First-principles data

## nickel aluminum selenide Ni5AlSe2 (I4/mmm, #139), (001) biaxial strain, ε = +2.25%
r²SCAN+D3(BJ) results
V/N: 14.5 Å^3/atom

## BaLaNiSbO6 (Cm), on the lattice of BaLaNiBiO6
DFT-PBEsol results
remark: doubtful
direction-averaged hole mass m_h (harmonic mean): 1.431 m_e

## NbSnPtTe6 (R3)
HISS+SOC results
computed bandgap energy: 0.00 eV

## dipotassium manganese tetrafluoride (K2MnF4) (I4/mmm, #139)
DFT-r2SCAN results
formation energy: -3.00 eV per atom

## potassium titanium nitride K2TiN2 (P-3m1, #164), (0001) biaxial strain, ε = -2.4%
DFT-HSE06 results
V/N: 17.7 Å^3/atom

## intermetallic Co2Pt7 (P-31m, #162)
MACE-MPA-0 (machine-learned potential) results
G_H: 79.42 GPa
modulus of elasticity (Hill average): 215.7 GPa
elastic constant C11: 377.0 GPa
elastic constant C12: 206.5 GPa
elastic constant C13: 182.6 GPa
elastic constant C33: 386.3 GPa

## strontium tin magnesium selenide Sr2SnMg2Se5 (I4mm, #107)
DFT-r2SCAN results
formation energy: -1.51 eV per atom

## intermetallic Co3CuNi4 (Cm, #8), (001) biaxial strain, ε = +1.5%
MACE-MPA-0 (machine-learned potential) results
V/N: 11.3 Å^3/atom